Within r2SCAN+rVV10, a shorted metal-ferroelectric-metal structure of Pca2_1 HfO₂(001) with Ti-terminated TiN(111) as top and bottom electrodes (8 cation planes thick, rock-salt TiN strained to fit the film, abrupt single-domain model, polarization counted from cubic fluorite, with 1/2 O added for each outermost cation at its top interface, polarized away from the top interface, at the interface that the polarization points away from) (remark: not checked against measurements) is found to have a distance from the film's outermost cations to the electrode's first plane of 2.84 Å, a buckling of the electrode's first plane of 0.14 Å, a Bader charge of the nearer half of the electrode of 9.07 e/nm², a mean Bader charge of the film's outermost O of -1.40 e and a greatest height of the film's O beyond its outermost cations of 1.66 Å.